| Crystal | Space group | System | Method | Longitudinal sound speed in the polycrystalline material [km/s] | Polycrystalline shear wave velocity [km/s] | Debye temperature derived from elastic moduli [K] | expt. |
|---|---|---|---|---|---|---|---|
| aluminum gallium phosphide (AlGa3P4) | P-43m, No. 215 | - | DFT-PBEsol | 6.437 | 3.712 | 450.6 | - |
| antiperovskite Rb3AuO | Pm-3m | - | DFT-PBEsol | 2.552 | 1.442 | 149.1 | - |
| half-Heusler LiInGe | F-43m, No. 216 | - | PET-OMAD-S (machine-learned potential) | 4.097 | 2.445 | 293.2 | - |
| barium lead selenide (BaPb3Se4) | Pm-3m, No. 221 | - | DFT-PBEsol | 3.333 | 1.832 | 195.3 | - |
| niningerite (magnesium sulfide) | - | +3% uniaxial deformation along [001] | DFT-PBEsol | 7.313 | 4.434 | 559.9 | - |
| antifluorite rubidium telluride | - | -2% uniaxial deformation along [001] | DFT-PBEsol | 2.498 | 1.306 | 118.4 | - |
| diamond-cubic germanium | Fd-3m, No. 227 | P = 4.5 GPa | PET-OMAD-S (machine-learned potential) | 4.957 | 2.685 | 321.1 | Ge (Fd-3m) at ambient pressure: longitudinal speed of sound = 5.18 km/s (293 K); Ge (cubic, Fd-3m) at ambient pressure: transverse speed of sound = 3.2 km/s; Ge (diamond, Fd-3m) at ambient pressure: Debye temperature = 378 K (0 K) |
| zinc-blende boron nitride | - | -3% uniaxial deformation along [110] | DFT-PBEsol | 16.31 | 10.59 | 1933 | unstrained BN (zinc blende, F-43m): longitudinal speed of sound = 16000 m/s (orientational average, inelastic X-ray scattering), transverse speed of sound = 10.78 km/s (average calculated from measured elastic moduli); unstrained BN (zincblende, F-43m): Debye temperature = 1700 K |